r²SCAN gives Ga2Se2S (space group Cc, monoclinic) (for T = 300 K) a frequency below which heat is carried in 100 nm grains (50%) of 45 cm-1 and a frequency below which heat is carried in 100 nm grains (90%) of 108 cm-1.

r2SCAN+U gives NiAs2O6 (space group P-31m, trigonal) (for T = 300 K) a frequency below which heat is carried in 100 nm grains (50%) of 129 cm-1 and a frequency below which heat is carried in 100 nm grains (90%) of 350 cm-1.